First-principles data

According to r2SCAN with HSE06 band edges, Mo(Ga) in GaN (in the growth that favours it most, with chemical potentials relative to the elements of -0.16 eV for Mo and -0.27 eV for Ga) (remark: not checked against measurements) has a formation energy at the VBM for charge state +2 of -1.27 eV, a formation energy at the VBM for charge state +1 of 0.13 eV and an E_form (E_F at midgap) of 1.74 eV.

At the r2SCAN with HSE06 band edges level, N(i) in Si (in the growth that favours it most, with chemical potentials relative to the elements of -2.23 eV for N) (remark: a lower state may be missing; not checked against measurements) shows a formation energy at the VBM for charge state +1 of 3.05 eV, a formation energy at the VBM for charge state 0 of 3.55 eV, a formation energy at the VBM for charge state -1 of 4.44 eV and an E_form (E_F at midgap) of 3.55 eV.

According to r2SCAN with HSE06 band edges, Zn(i) in B3 AlP (in the growth that favours it most, with chemical potentials relative to the elements of 0 eV for Zn) (remark: a lower state may be missing; not checked against measurements) has a formation energy at the VBM for charge state +2 of -0.47 eV and a formation energy at the VBM for charge state 0 of 2.97 eV.

At the r2SCAN with HSE06 band edges level, Cd(Si) in β-Si3N4 (P63/m, hexagonal) (in the growth that favours it most, with chemical potentials relative to the elements of 0 eV for Cd and -1.6 eV for Si) (remark: not converged with the cell's size; not checked against measurements) shows a formation energy at the VBM for charge state +2 of 8.45 eV, a formation energy at the VBM for charge state -2 of 9.80 eV and an E_form (E_F at midgap) of 4.04 eV.